First-principles data

Crystal; Space group; System; Theory; Remark; Result
amorphous InGaZnO4; -; "In atom (bonded to 6 O; 3.65 Å from the defect) at an O vacancy (charge 0; the missing O was bonded to 1 In, 2 Ga and 1 Zn; nearest metals Ga at 1.5 Å, Ga at 1.7 Å, Zn at 2.2 Å, In at 2.4 Å and Ga at 3.5 Å)"; LAK on r2SCAN geometries; "such values missed their lab check, which had only other elements; a learned potential made the glass"; quadrupole coupling C_Q of ¹¹⁵In 164 MHz
isolated neutral Si–Mn diatomic system; -; Si → Mn (at rest), vs. E_lab, classical scattering on the repulsive part of V(r), lowest state found; scalar-relativistic r2SCAN; not checked against measurements; "nuclear stopping cross section (at 151 eV) 201 eV Å²; nuclear stopping cross section (at 453 eV) 360 eV Å²; nuclear stopping cross section (at 1511 eV) 564 eV Å²; nuclear stopping cross section (at 4534 eV) 765 eV Å²"
Ta(CH3)2Cl adsorbed on Si-terminated TaSi2(10-12); -; -; rev-vdW-DF2; the surface itself rearranges; Ta-Cl bond length within the adsorbate 2.49 Å
bare Ru(0001); -; "C atom (in CH3; bonded to 3 H, and to 3 Ru of the surface) of the adsorbed product of the step NMe2* → NMe* + CH3* (earlier: NMe2 is adsorbed alone), coverage 0.99 per nm²"; r2SCAN on r2SCAN+rVV10 geometries; the product may have lower forms; "Bader charge of C (ground state) -0.39 e; Bader charge of C (with the core hole, counting its charge) -1.20 e; adsorbate's gain of Bader electrons with the core hole (which overstates the charge transfer) 0.69"
cyclo-CH(O)CHCHCHCHCH_ads at the Mo(321) surface; -; -; rev-vdW-DF2; -; "net Bader charge on the adsorbate -1.57 e; work function change on adsorption (one adsorbate per 1.11 nm²) -0.42 eV; highest harmonic wavenumber of the adsorbate 3062 cm-1"
AlMe3 adsorbed on β-Si3N4(0001) with 6.0 Si-H and 6.0 NH per nm²; -; intact molecule, surface coverage 0.67 nm^-2; HSE06-D3//r2SCAN+rVV10; not checked against measurements; adsorption energy (against half a free Al2Me6 molecule) -0.58 eV
substrate-free Hf0.5Zr0.5O2 film 8 cation layers thick, cut parallel to the (110) plane of the monoclinic P21/c crystal; -; alternating Hf and Zr planes, 1 H2O adsorbed per 38 Å² cell on each surface; r2SCAN+rVV10; "not checked against measurements; sensitive to the arrangement of H"; "mean bond length of O bound to 3 cations (at the face with the higher vacuum level) 2.10 Å; mean Bader charge of O bound to 3 cations (at the face with the higher vacuum level) -1.30 e; mean bond length of OH bound to 1 cation (at the face with the higher vacuum level) 2.06 Å; mean Bader charge of OH bound to 1 cation (at the face with the higher vacuum level) -0.68 e; mean bond length of OH bound to 2 cations (at the face with the higher vacuum level) 2.12 Å; mean Bader charge of OH bound to 2 cations (at the face with the higher vacuum level) -0.67 e"
aqueous [Ga(NH3)4(H2O)2]³⁺ ion; -; octahedral, spin multiplicity 1; ωB97M-V/SMD//B3LYP-D4 with no outer waters; -; "lowest Wiberg bond order from Ga to ammonia 0.46; highest Wiberg bond order from Ga to ammonia 0.47; Wiberg bond order from Ga to water 0.34"
TiN (100), bare; -; "reaction Hf(NMe2)4 → C8H23HfN4* + H* (by C-H scission, on the surface's metal atoms; Hf(NMe2)4 = tetrakis(dimethylamido)hafnium) at a full inhibitor layer of acetic acid (bound by AcOH → C2H3O2* + ½ H2; 5.6 per nm²), 1.78 nm² slab cell, gas phase at 10 Pa"; transition-state theory on optB88-vdW//r2SCAN+rVV10; "not checked against measurements; from a constrained structure, not a true saddle; its electronic state is in doubt; the final products' energy is unknown; with estimated vibrations"; "log10 of the net rate per site in s⁻¹, ignoring competing reactions (150 °C) -35.0; log10 of the net rate per site in s⁻¹, ignoring competing reactions (250 °C) -29.8; log10 of the net rate per site in s⁻¹, ignoring competing reactions (350 °C) -26.2"
aqueous oxidation of the Ge-Ge bond of GeH3-GeH3 (a cluster model of germanium) by peracetic acid; -; microsolvated by 3 additional waters, 1 mol/L etchant, concerted oxidation; ωB97M-V/SMD//B3LYP-D4; "this method missed its lab check; probably too high, as this functional overestimates saddles with a long O-O bond"; electronic energy of the transition state relative to the separated reactants (2 Ge-O bonds form, Ge-Ge breaks and O-O breaks) 110.5 kJ/mol
amorphous Ga-Zn-O with Ga:Zn = 5:1; -; "O atom (bonded to 2 Ga and 1 Zn; 2.60 Å from the defect) at an O vacancy holding one H (charge +1; as H on metal; the missing O was bonded to 3 Ga; nearest metals Ga at 2.0 Å, Ga at 2.4 Å, Ga at 2.5 Å, Ga at 3.1 Å and Zn at 3.5 Å)"; HSE06 on r2SCAN geometries; "such values missed their lab check; a learned potential made the glass"; quadrupole coupling C_Q of ¹⁷O 2.51 MHz
amorphous SiO2 surface with OH at an areal density of 4.1 nm⁻²; -; "surface O atom (bonded to 2 Si, and to Al of the adsorbate; 0.7 Å below the adsorbate-free surface's top heavy atom) beside reacted AlMe3 (split into C2H6Al (on O) and CH3 (on Si)), coverage = 0.69/nm2"; r2SCAN ΔSCF on r2SCAN+rVV10 geometries; "its lab check passed, but had no case like this; one small patch, and a learned potential made the glass; the surface is metastable, as it has a lower form; other products may be lower"; "core-level O 1s binding energy (from the vacuum level of the adsorbate-free surface, calibrated to one measured line) 539.27 eV; core-level O 1s binding-energy shift (relative to the substrate's own line) 1.06 eV; initial-state part of the O 1s shift (relative to the substrate's own line) 1.20 eV; final-state (screening) part of the O 1s shift (relative to the substrate's own line) -0.14 eV"
fully strained (unrelaxed in-plane) epitaxial Pt layer on Rh(100); -; 3 monolayers; r2SCAN+rVV10; -; "work function 5.89 eV; shortest distance from the first layer to substrate Rh 2.73 Å; Bader charge per atom of the first layer -0.10 e; magnitude of the top layer's Hirshfeld spin moment per atom 0.00 μB; top layer's d-band centre relative to the Fermi level -2.34 eV"
the gas-phase protolysis MoF6 + HN(CH3)2 → Mo(N(CH3)2)F5 + HF; -; -; transition-state theory with Eckart tunneling on PW6B95-D3(BJ)//ωB97X-D3(BJ); the same calculation in ωB97M-V missed its lab check on rates; "log10 of the rate constant in cm³ molecule⁻¹ s⁻¹ (100 °C, high-pressure limit) -21.5; log10 of the rate constant in cm³ molecule⁻¹ s⁻¹ (200 °C, high-pressure limit) -20.1; log10 of the rate constant in cm³ molecule⁻¹ s⁻¹ (300 °C, high-pressure limit) -19.0; log10 of the rate constant in cm³ molecule⁻¹ s⁻¹ (400 °C, high-pressure limit) -18.3"
wz-Ga0.75Sc0.25N with a cation-site In concentration of 12.5%; -; unstressed, one Ga30Sc12In6N48 SQS, uniform polarity inversion across the flat-layer hexagonal state; r2SCAN+rVV10; -; "mean travel of the anions relative to the cations 1.229 Å; effective charge of an anion over its travel -3.00 e"
4H-SiC; -; Hf-on-Si substitution (HfSi), polytype 4H, Si_k site, neutral charge state, directional average; HSE06 (partly with r2SCAN force constants) + T-matrix and Boltzmann transport; "the same calculation in r2SCAN missed its lab check; rough, as it's largely extrapolated to long waves; from a small supercell, whose images affect the defect strongly"; lattice thermal conductivity at 300 K (1e21 defects/cm³) 39.6 W/(m K)
SiBr2 adsorbed on Si-terminated C49-TiSi2(021) (axes a < c < b); -; -; detailed balance with unit sticking on RPBE//rev-vdW-DF2; "the same calculation in rev-vdW-DF2 missed its lab check on binding energies; some starts fell apart, so it may be short-lived"; "log10 of the desorption rate constant in s⁻¹ (200 °C) 2.5; log10 of the desorption rate constant in s⁻¹ (300 °C) 5.0; log10 of the desorption rate constant in s⁻¹ (400 °C) 6.7"
gaseous LaCp2H; -; -; PBE0-D3(BJ); -; "shortest La-C distance (centre to ligand) 2.752 Å; longest La-C distance (centre to ligand) 2.805 Å; La-H distance (centre to ligand) 2.107 Å; intrinsic atomic orbital charge on the central La 1.01 e; Bader charge on the central La 1.82 e"
O vacancy near the amorphous SiO2/amorphous InGaZnO4 interface (model 2); -; 1.8 Å into the amorphous SiO2 from interface 1, total charge 0, reaction: Si-Si + H2 → Si-H + H-Si; r2SCAN + transition-state theory with a kT/h prefactor; "one path at one site in one model; not checked against measurements"; "log10 of the zero-point-corrected forward rate per second (at 125 °C) -6.8; log10 of the zero-point-corrected forward rate per second (at 400 °C) 1.5; log10 of the zero-point-corrected reverse rate per second (at 125 °C) -28.3; log10 of the zero-point-corrected reverse rate per second (at 400 °C) -11.3"
RuSi; Pm-3m, cubic; Ru self-interstitial (Ru_i); PBEsol + transition-state theory with r2SCAN vibrations; "the same calculation in r2SCAN missed its lab check on diffusion in compounds; a lower path may exist"; log10 of the defect's own diffusion coefficient in cm²/s at 300 °C -8.2
S substituting for one Al atom in the outermost atomic layer of Al-terminated θ-CuAl2(001); -; -; r2SCAN+rVV10 on rescaled rev-vdW-DF2 geometries; "the same calculation in rev-vdW-DF2 missed its lab check on pure metals; metastable, as the impurity lies lower away from the site"; "substitution energy (S taken from gaseous H2S minus H2, Al returned to solid Al) -0.49 eV; segregation energy (from the like site 4.7 Å deep, negative if this site is favored) -1.20 eV"
the gas-phase dissociation FeF2 → FeF + F; -; -; PBE0-D3(BJ)//ωB97X-D3(BJ); "not checked against measurements; a ground state's spin is unsure"; bond dissociation energy at 0 K 5.58 eV
diamond cubic Si; -; Cu interstitial defect complexed with a substitutional Zn dopant (Cu_i–Zn_Si), charge +1, spin 1, about C3v symmetry, nucleus: Si with 4 Si at 2.35 to 2.37 Å, 2.35 Å from the atom with the most spin, mean of 6 alike; r2SCAN on HSE06 geometries; "the ground state is unsure; probably depends on the cell's size; the isotropic part lacks core polarization"; "isotropic ²⁹Si hyperfine coupling a -2.13 MHz; axial ²⁹Si hyperfine coupling b (A∥ = a + 2b) -1.58 MHz"
a-HfO2 slab with 6.7 surface OH per nm²; -; "reaction O-H* + Hf(MeCp)2Me(OMe) → O-Hf(MeCp)2(OMe)* + CH4 (Hf(MeCp)2Me(OMe) = methoxo(methyl)bis(methylcyclopentadienyl)hafnium) at a full inhibitor layer of (dimethylamino)trimethylsilane (bound by SiMe3(NMe2) + H* → SiC3H9* + C2H7N; 2.5 per nm²), less one molecule per cell,, 1.19 nm² slab cell, gas phase at 10 Pa"; transition-state theory on ωB97M-V//r2SCAN+rVV10; "not checked against measurements; a spectator ligand has slipped on or left its metal; an unconfirmed saddle; one patch of a glass that a learned potential made; the separated products may be too high; with estimated vibrations"; "log10 of the net rate per site in s⁻¹, ignoring competing reactions (150 °C) -9.6; log10 of the net rate per site in s⁻¹, ignoring competing reactions (250 °C) -8.4; log10 of the net rate per site in s⁻¹, ignoring competing reactions (350 °C) -7.7"
gas-phase dissociation i-C3F7⁻ → C3F6⁻ + F; -; parent molecule: heptafluoroisopropyl radical; ωB97M-V//ωB97X-D3(BJ); not checked against measurements; dissociation energy at 0 K 5.13 eV
a-InGaZnO (In:Ga:Zn = 3:2:1); -; "O atom (neighbours Ga at 1.83 Å (which has 4 O), In at 2.12 Å (4 O), In at 2.18 Å (6 O); 4.22 Å from the defect) at an O vacancy holding one H (charge 0; as H on metal; the missing O was bonded to 1 In, 1 Ga and 1 Zn; nearest metals Zn at 1.9 Å, Ga at 1.9 Å, In at 2.2 Å, Ga at 3.3 Å and Ga at 3.8 Å)"; r2SCAN; "a learned potential made the glass; this form is never the stable one in HSE06"; "net s spin on the atom (in its PAW sphere) 0.009 electrons; net p spin on the atom (in its PAW sphere) 0.075 electrons"
reaction Mo((CH3)3CN)2* → Mo(CH3C(CH2)(CH3)N)((CH3)3CN)* + H* on Si-terminated Mo3Si(110); -; -; rev-vdW-DF2; -; "C-H distance in the transition state (breaking bond) 1.67 Å; magnitude of the transition state's imaginary frequency (rigid slab) 478 cm-1; net Bader charge on the adsorbate in the transition state -1.19 e; zero-point correction to the forward barrier -0.15 eV"
antipolar orthorhombic Hf0.5Zr0.5O2 (space group Pbca) in which aluminum substitutes for 12.5% of the cations and fluorine for 6.25% of the anions; -; stress-free, Hf14Zr14Al4O60F4 SQS supercell, one configuration; r2SCAN+rVV10; -; volume per cation site 32.83 Å³
the aqueous cleavage of the B-N bond of B(OH)2-NHB(NH2)2 (a cluster model of boron nitride) by acid hydrolysis with H3O⁺; -; 3 further explicit waters, etchant at 1 mol/L, associative path; LC-ωPBE-D3(BJ)/SMD//B3LYP-D4; "this method missed its lab check; in ωB97M-V/SMD it lies below a neighboring minimum, so is no barrier from that side"; Gibbs energy of the third transition state relative to the separated reactants (B-N breaks, 25 °C) 13.5 kJ/mol
sapphire (Al2O3); -; H interstitial defect complexed with a C-on-O substitution (H_i–C_O), charge +3, atom: Al with 5 O at 1.79 to 1.92 Å and 1 H at 1.82 Å, 1.8 Å from the defect; PBEsol ΔSCF on r2SCAN geometries; such values missed their lab check, which had only other elements; core-level Al 2p binding-energy shift (relative to the perfect crystal) 1.42 eV
a-InGaZnO (In:Ga:Zn = 5:1:3); -; "O atom (of a hydroxyl; neighbours Zn at 2.03 Å (which has 4 O), In at 2.36 Å (6 O), In at 2.39 Å (6 O); H at 0.969 Å; 0.97 Å from the defect) at interstitial H (charge +1; as a hydroxyl; nearest metals Zn at 2.4 Å, In at 2.7 Å, Ga at 2.8 Å, In at 2.8 Å and Zn at 3.0 Å), smeared by 1 eV, energy axis anchored to the peak position measured for ZnO"; LAK with a full core hole on r2SCAN geometries; "such values missed their lab check; a learned potential made the glass"; "onset of the O K-edge absorption (where the cross-section reaches 0.25 Mb) 533.29 eV; centroid of the O K-edge absorption (over 528 to 548 eV) 538.80 eV; peak energy of the O K-edge absorption (1st of 2 peaks) 535.3 eV; peak energy of the O K-edge absorption (2nd of 2 peaks) 540.0 eV"
aqueous [VF3(H2O)3]⁻; -; octahedral, quartet; B3LYP-D4/C-PCM with no outer waters; -; "O-H bond length of the most positive H 0.971 Å; zero-point energy 200.4 kJ/mol; coordination number of V 6"